DD-PBE0 on HSE06 geometries gives the complex formed by magnesium substituting for aluminum and calcium substituting for aluminum in AlN (charge 0, spin 1, about Cs symmetry, nucleus: Al with 4 N at 1.86 to 1.94 Å, 1.94 Å from the atom with the most spin) (remark: the ground state is unsure) a quadrupole coupling eQVzz/h of ²⁷Al of 8.94 MHz and a net spin on the atom (in its Voronoi cell) of -0.001 electrons.
DD-PBE0 on HSE06 geometries predicts that the complex formed by magnesium substituting for aluminum and gallium substituting for aluminum in sapphire (Al₂O₃) (charge +2, spin 3/2, about C1 symmetry, nucleus: Al with 6 O at 1.83 to 2.00 Å, 2.0 Å from the atom with the most spin) has a quadrupole coupling eQVzz/h of ²⁷Al of 6.23 MHz and a net spin on the atom (in its Voronoi cell) of -0.016 electrons.